DFT results

formula	symmetry	system	method	remark	electron effective mass [m_e]
carbon diselenide	Pbcn	-	rMS-RPBEl	doubtful	1.46
NaO2Cl	C2/c	-	DFT-PBEsol	-	1.11
Pb4SnSe2Te3	I4mm	-	r2SCAN+rVV10	doubtful: the gap is so narrow that the bands may be inverted	1.00
BiMoN3	Ama2	+2% uniaxial strain along [100], other dimensions held	SCAN	-	0.38